{"compound": "gallium zinc oxide (amorphous, 5 Ga per 1 Zn)", "system": "Ga atom (bonded to 4 O; 3.93 Å from the defect) at interstitial H (charge -1; as a hydroxyl; nearest metals Ga at 2.4 Å, Ga at 2.5 Å, Ga at 2.5 Å, Ga at 2.7 Å and Ga at 2.9 Å)", "method": "LAK on r2SCAN geometries", "remark": "such values missed their lab check; a learned potential made the glass; metals trap two of the electrons; includes a lasting rearrangement of the glass", "quadrupole coupling C_Q of ⁷¹Ga [MHz]": -10.3}